amorphous-phase InGaZnO4, O atom (bonded to 2 In, 1 Ga and 1 Zn; 3.99 Å from the defect) at interstitial H (charge -1; as a hydroxyl; nearest metals Zn at 2.2 Å, Zn at 2.4 Å, In at 2.8 Å, Ga at 2.9 Å and Zn at 3.1 Å) by r²SCAN (remark: such values missed their lab check; a learned potential made the glass; metals trap two of the electrons, and in HSE06 such forms are almost never as stable as charge +1; includes a lasting rearrangement of the glass) => ¹⁷O quadrupolar coupling constant C_Q -2.93 MHz, electric field gradient asymmetry parameter 0.85